Mn replacing Ga complexed with the N self-interstitial in gallium(III) nitride (GaN) (charge 0, spin 5/2, about C1 symmetry, nucleus: N with 1 N at 1.30 Å, 2 Ga at 1.96 to 1.98 Å and 1 Mn at 2.01 Å, part of the defect, 2.01 Å from the atom with the most spin) was studied in r2SCAN on HSE06 geometries (remark: a state with opposed spins is lower; not HSE06's ground state), where its C_Q(¹⁴N) equals -1.96 MHz and its integrated spin magnetization in the atom's Voronoi volume equals 0.152 electrons.